First-principles data

AgSn2 in R-3m / PBEsol / theoretical density 7.707 g/cm³ / mean NN distance 2.873 Å / a-axis lattice constant 4.762 Å / lattice constant c 11.36 Å / avg. NN distance at the Ag site (8 neighbors) 2.891 Å
Rh<sub>2</sub>PtAl in P4/mmm / r2SCAN / theoretical density 12.67 g/cm³ / mean NN distance 2.696 Å / a-axis lattice constant 3.859 Å / lattice constant c 3.765 Å / avg. NN distance at the Al site (12 neighbors) 2.707 Å
Ti5WIn2 in I4/mmm / r2SCAN / theoretical density 7.656 g/cm³ / mean NN distance 2.799 Å / a-axis lattice constant 4.679 Å / lattice constant c 12.94 Å / avg. NN distance at the In site (14 neighbors) 3.088 Å
LaCu<sub>4</sub>Pd in F-43m / r2SCAN / theoretical density 8.992 g/cm³ / mean NN distance 2.657 Å / a-axis lattice constant 7.173 Å / avg. NN distance at the Cu site (6 neighbors) 2.536 Å
CsAuCdTe<sub>2</sub> in Cmme / HSE06 / theoretical density 6.054 g/cm³ / mean NN distance 2.939 Å / a-axis lattice constant 7.158 Å / length of lattice vector b 15.14 Å / lattice constant c 7.062 Å / avg. NN distance at the Cd site (4 neighbors) 2.883 Å
Pb<sub>3</sub>Mg<sub>3</sub>Se<sub>5</sub>Te in P3m1 / r2SCAN / theoretical density 5.029 g/cm³ / mean NN distance 2.721 Å / a-axis lattice constant 4.394 Å / lattice constant c 24.03 Å / avg. NN distance at the Pb site (4 neighbors) 2.978 Å
TiZr<sub>2</sub>S<sub>3</sub>Se<sub>3</sub> in P3m1 / r2SCAN+D3(BJ) / theoretical density 4.529 g/cm³ / mean NN distance 2.559 Å / a-axis lattice constant 3.653 Å / lattice constant c 17.87 Å / avg. NN distance at the Ti site (6 neighbors) 2.525 Å
TiGa2Al in I4/mmm / r2SCAN / theoretical density 5.805 g/cm³ / mean NN distance 2.683 Å / a-axis lattice constant 3.794 Å / lattice constant c 8.518 Å / avg. NN distance at the Ti site (12 neighbors) 2.795 Å
TiAsH in F-43m / r2SCAN / theoretical density 4.382 g/cm³ / mean NN distance 2.479 Å / a-axis lattice constant 5.725 Å / avg. NN distance at the As site (4 neighbors) 2.479 Å
KCdGaTe<sub>3</sub> in P1 / PBEsol / theoretical density 4.470 g/cm³ / mean NN distance 2.762 Å / a-axis lattice constant 4.454 Å / length of lattice vector b 7.210 Å / lattice constant c 8.056 Å / avg. NN distance at the K site (4 neighbors) 3.372 Å
PtAg<sub>3</sub> in P4/mmm / r2SCAN / theoretical density 12.95 g/cm³ / mean NN distance 2.844 Å / a-axis lattice constant 2.848 Å / lattice constant c 8.201 Å / avg. NN distance at the Ag site (12 neighbors) 2.872 Å
NaAlHfPbO<sub>6</sub> in R3 / HSE06 / theoretical density 7.476 g/cm³ / mean NN distance 1.990 Å / a-axis lattice constant 5.306 Å / lattice constant c 14.53 Å / mean separation ⟨d⟩ between lead and its 6 closest neighbors 2.182 Å / mean separation ⟨d⟩ between hafnium and its 6 closest neighbors 2.090 Å